{"formula": "triclinic MgCdMn4S2Se4", "sg": "No. 1", "xc": "MACE-MPA-0 (machine-learned potential)", "remark": "not the ground state", "atomic volume [Å³/atom]": 26}